Computed values

amorphous oxide with a metal composition of In:Ga:Zn = 3:1:1, O atom (bonded to 3 In and 1 Zn; 3.01 Å from the defect) at an O vacancy holding two H (charge 0; as two H on metals; the missing O was bonded to 3 In and 1 Ga; nearest metals Ga at 1.8 Å, In at 2.3 Å, In at 2.7 Å, In at 2.7 Å and In at 3.4 Å) by LAK on r2SCAN geometries (remark: such values missed their lab check; a learned potential made the glass; the sign means little, as η is near 1) => quadrupole coupling C_Q of ¹⁷O 2.79 MHz
NiSc [Pm-3m, No. 221], r2SCAN lattice parameters and atomic positions by HSE06 + Boltzmann transport with a constant mean free path (remark: not checked against measurements) => transverse orbital magnetoresistance Δρ/ρ (averaged over three axes, with field times mean free path at 100 T nm) 0.39 %, transverse orbital magnetoresistance Δρ/ρ (averaged over three axes, with field times mean free path at 1000 T nm) 13 %, longitudinal orbital magnetoresistance Δρ/ρ (averaged over three axes, with field times mean free path at 100 T nm) 0.28 %, longitudinal orbital magnetoresistance Δρ/ρ (averaged over three axes, with field times mean free path at 1000 T nm) 8.3 %
titanium disilicide (TiSi2) [Fddd, No. 70], interstitial F (F_i) diffusion, shortest axis a, longest axis c, along the fastest diffusion direction [100], exposed to HF and H2 at 1 bar each, treated as a dilute solid solution with no compound forming by r2SCAN+rVV10 + harmonic transition-state theory on rescaled r2SCAN geometries and vibrations (remark: not checked against measurements) => log10 of the permeability in atoms/(m s) (100 °C) -21.3, log10 of the permeability in atoms/(m s) (400 °C) -4.0, log10 of the permeability in atoms/(m s) (800 °C) 4.1
[Ce(SO4)(OH)(H2O)6] in aqueous solution, dodecahedral, doublet, ligand bound by 1 sulfuryl O; ligand, in any protonation state: sulfate by B3LYP-D4/C-PCM with 12 explicit outer waters => mean bond length from Ce to the ligand's sulfuryl O 2.472 Å, mean bond length from Ce to hydroxide 2.424 Å, mean bond length from Ce to water 2.615 Å, number of hydrogen bonds donated to the outer waters 9, number of hydrogen bonds accepted from the outer waters 10